Simulation summary

formula	case	theory	remark	result
gaseous COCl2	name: carbonyl chloride	ωB97M-V//ωB97X-D3(BJ)	-	O 2p contribution to the hole orbital after ionisation without geometry relaxation 57 %; Cl 3p contribution to the hole orbital after ionisation without geometry relaxation 42 %; RMS radius of the orbital vacated by vertical ionization 1.7 Å
an isolated pair of neutral Li and Cs atoms	lowest electronic state found, classical scattering by the repulsive part of the potential, by centre-of-mass energy	scalar-relativistic LDA	not checked against measurements	momentum transfer cross-section σ$_{mt}$ at a collision energy of 100 eV 2.53 Å²; momentum transfer cross-section σ$_{mt}$ at a collision energy of 300 eV 1.27 Å²; momentum transfer cross-section σ$_{mt}$ at a collision energy of 1000 eV 0.526 Å²; momentum transfer cross-section σ$_{mt}$ at a collision energy of 3000 eV 0.208 Å²
lanthanum-doped wurtzite Ga$_{0.75}$Sc$_{0.25}$N (12.5% of cation sites)	stress-free, one quasi-random Ga30Sc12La6N48 cell, uniform polarization reversal through the layered hexagonal structure	r²SCAN+rVV10	-	average anion displacement relative to the cations 1.173 Å; path-averaged Z* per anion -3.01 e
SiO$_2$-capped Si$_{0.75}$Ge$_{0.25}$(110) pseudomorphically strained to silicon	O atom (bonded to 2 Si at 1.61 Å with an angle of 142°; 4.1 Å from the defect's centre; 3.6 Å into the amorphous SiO2 from the interface) at a Si dangling bond (backed by three O) (charge 0; spin moment 1 μB; 4.3 Å into the amorphous SiO2 from the interface) in a stack	PBEsol ΔSCF on HSE06 geometries	atoms' shifts narrowly missed their lab check; one small model of the interface	oxygen 1s chemical shift excluding final-state screening, referred to the average photoemission line inside the amorphous SiO$_2$ film without the defect -0.02 eV; final-state relaxation component of the oxygen 1s photoemission shift from the average line inside the amorphous SiO$_2$ before the defect is introduced -0.13 eV
reaction Ru(PhEt)(chd)* → Ru(cyclo[CH2CHCHCHCHCH])(PhEt)* + H* on Ru(0001) precovered with 7.5 NH per nm²	1.59 nm² cell, PhEt: ethylbenzene, chd: 1,3-cyclohexadiene	r²SCAN+rVV10//rev-vdW-DF2	the same calculation in rev-vdW-DF2 missed its lab check on clean surfaces' barriers	barrier height from the adsorbed reactant to the transition state 0.72 eV
silicon	interstitial Hf atom, net spin 2 μB at charge +2 and 3 μB at charge +1	HSE06 hybrid DFT	the spin is unsure; such barriers missed their lab check, and real ones can be far lower	Marcus-theory energy barrier to electron capture, initial charge +2 1.68 eV; Marcus hole-capture barrier, q = +1 0.23 eV
Mg dopant on the Al sublattice at the (21$\bar{3}$0)-plane 180° domain wall in wurtzite AlN	an IDB* with a kink every 2½ cells, whose step moves those kinks, charge -1, one defect per 82 Å² of wall	HSE06 on r²SCAN+rVV10 geometries	not checked against measurements; uncorrected for its images' field, which can attract the wall	domain-wall step barrier through the defect, easier direction 0.900 eV; harder-direction activation barrier for a domain-wall step across the defect 0.908 eV; overall energy barrier for the domain wall to pass the defect, easier direction 1.112 eV; overall energy barrier for the domain wall to pass the defect, harder direction 1.169 eV
clean NiSi(010) (Pnma setting, b the shortest axis)	surface Ni atom (bonded to 4 Si, and to I of the adsorbate; 0.1 Å above the adsorbate-free surface's top heavy atom) beside reacted SiH2I2 (split into SiH2 (on Ni and Si), I (on Ni) and I (on Si)), coverage 0.89 per nm²	PBEsol ΔSCF on r²SCAN+rVV10 geometries	its lab check passed, but had no case like this; the thin slab distorts; the surface is metastable, as it has a lower form; its calibration, in a metal, may not carry over; other products may be lower	nickel 2p3/2 electron binding energy below the Fermi level after calibration against a single experimental peak 852.86 eV